crystal & space group & method & mean net atomic charge of Rb from Bader analysis [e] & mean net atomic charge of Pa from Bader analysis [e] & mean net atomic charge of O from Bader analysis [e] \\
\hline
Rb3PaO4 & Cmmm & DFT-r2SCAN & 0.82 & 2.84 & -1.33 \\